Crystal & Space group & Case & Theory & Theoretical band gap [eV] \\
\hline
Ag$_{4}$HfMg & Cmmm & at 1.5 GPa & HSE03 & 0.00 \\
MnFePt2Ni8 & C2/m & - & PBEsol+DMFT & 0.00 \\
Tl$_{4}$CdP$_{4}$S & R3m & - & HSE06 hybrid DFT & 0.00 \\
Ti$_{2}$HfSiC$_{4}$ & P3m1 & +0.8% biaxial strain in the (0001) plane & DD-RSH-CAM & 1.34 \\